Calculated properties

formula & space group & system & functional & remark & result \\
\hline
Co2GeS4 & I-4 & - & hybrid DFT (HSE06) & - & calculated band gap 1.99 eV \\
monoclinic TiBiSiO$_5$ & C2/c, monoclinic & - & r2SCAN+U+rVV10 & the magnetic order is undecided & largest atomic moment 0.67 μB; magnetisation 0.00 T; lead of parallel spins over the best other order 0.0 meV per magnetic atom \\
rhombohedral VGaFe$_2$O$_6$ & R3, rhombohedral & - & r2SCAN+U & - & density 5.41 g/cm³; energy above competing phases 29 meV/atom \\
LaPtPO & P21/m & - & r2SCAN+rVV10 & - & density 8.61 g/cm³; energy above competing phases 108 meV/atom; cohesive energy 6.27 eV/atom; states at Fermi level 0.27 per eV per atom \\
tetragonal lithium borocarbide(1 0 0) slab & I4$_1$md, tetragonal & - & DFT (r2SCAN) & - & surface energy 1.10 J/m² \\
triclinic Zr$_2$O$_6$C & P$\bar{1}$, triclinic & - & r2SCAN+rVV10 & - & formation energy -2.96 eV per atom \\
Ta4Si3 & P4/mbm & - & DFT (r2SCAN) & - & formation energy -0.51 eV per atom \\
monoclinic Cu$_2$NdO$_4$ & C2/c, monoclinic & - & DFT (r2SCAN) & - & largest altermagnetic splitting 0.14 eV; mean altermagnetic splitting 0.035 eV; lead of the best altermagnetic order over the best other 1.5 meV per magnetic atom \\
trigonal SnCuP & P3m1, trigonal & - & r2SCAN+rVV10 & - & density 6.35 g/cm³; energy above competing phases 55 meV/atom; cohesive energy 3.76 eV/atom; states at Fermi level 0.35 per eV per atom \\
SrCuCoF7 & C2/c & - & r2SCAN+U & - & magnetic moment 0.00 μB per atom \\
Cu3GaO6 & Ia-3 & - & DFT (r2SCAN) & - & volume 9.8 Å³ per atom \\
K4MnCl6 & R-3c & - & r2SCAN+U+rVV10 & the magnetic order is undecided & largest atomic moment 4.51 μB; magnetisation 0.00 T; lead of parallel spins over the best other order 0.0 meV per magnetic atom \\
orthorhombic Mo$_3$LaN$_5$ & Pma2, orthorhombic & - & DFT (r2SCAN) & - & magnetic moment 0.00 μB per atom \\
rhombohedral TaAg$_4$Sb$_3$O$_{12}$(10$\bar{1}$1) slab & R3m, rhombohedral & - & DFT (r2SCAN) & - & surface energy 1.09 J/m² \\
monoclinic Ta$_2$TiO$_7$ & P2$_1$/c, monoclinic & NM calculation & r2SCAN+rVV10 & - & density 7.64 g/cm³; cohesive energy 7.35 eV/atom \\
Mg2MoSe3 & P1 & - & r2SCAN+rVV10 & - & formation energy -1.14 eV per atom \\
monoclinic HfCoS$_3$ & C2/m, monoclinic & - & r2SCAN+rVV10 & - & density 5.39 g/cm³; energy above competing phases 108 meV/atom; cohesive energy 5.35 eV/atom \\
tetragonal CuNaTe & P4/nmm, tetragonal & - & hybrid DFT (HSE06) & - & calculated band gap 1.75 eV \\
V3Sb4 & C2/m & - & r2SCAN+rVV10 & - & largest atomic moment 2.33 μB; magnetisation 0.04 T; size of the spin polarisation at Fermi level 0.00 %; lead of parallel spins over the best other order -199.9 meV per magnetic atom \\
rhombohedral InCmO$_3$ & R3c, rhombohedral & - & DFT (r2SCAN) & - & formation energy -2.64 eV per atom \\
Li3Mn2(CO3)3F & Cc & - & a test of r2SCAN+U's magnetic order (no splitting calculated) & not an altermagnet, but too close in energy to one to be ranked & mean altermagnetic splitting in HSE06 0.000 eV \\
orthorhombic ordered AlSb$_{0.8}$P$_{0.2}$ & Cmc2$_1$, orthorhombic & - & r2SCAN+rVV10 & - & volume 27.1 Å³ per atom \\
tetragonal SnSi$_5$ & I$\bar{4}$m2, tetragonal & - & DFT (r2SCAN) & - & volume 21.4 Å³ per atom \\
tetragonal AlMnFe$_2$(1 0 0) slab & I4/mmm, tetragonal & - & DFT (r2SCAN) & - & surface energy 1.94 J/m² \\
orthorhombic V$_2$BaS$_5$(0 0 1) slab & Pmmn, orthorhombic & - & r2SCAN+rVV10 & - & ionization energy 4.91 eV \\
triclinic lithium iron(III) diphosphate & P$\bar{1}$, triclinic & - & r2SCAN+U & - & density 3.84 g/cm³; energy above competing phases 221 meV/atom \\
monoclinic HfNiY$_3$N$_5$ & C2/m, monoclinic & - & DFT (r2SCAN) & the magnetic order is undecided & magnetic moment 0.02 μB per atom \\
trigonal Si$_2$Sb$_2$Te & P$\bar{3}$, trigonal & - & r2SCAN+rVV10 & - & magnetic moment 0.00 μB per atom \\
orthorhombic Co$_4$Ni$_4$LaCa$_7$N$_8$ & Pmm2, orthorhombic & - & DFT (r2SCAN) & - & density 4.60 g/cm³; energy above competing phases 16 meV/atom; cohesive energy 4.69 eV/atom; states at Fermi level 0.15 per eV per atom \\
orthorhombic AgCrGe$_2$ & Amm2, orthorhombic & - & DFT (r2SCAN) & - & volume 19.1 Å³ per atom \\
triclinic RhCu$_2$O$_2$F & P$\bar{1}$, triclinic & - & r2SCAN+U & the magnetic order is undecided & magnetic moment 0.04 μB per atom \\
trigonal Au$_3$Ba$_4$Ra$_2$Sb$_3$ & P$\bar{3}$m1, trigonal & - & DD-r2SCANH with spin-orbit coupling & - & calculated band gap 1.10 eV \\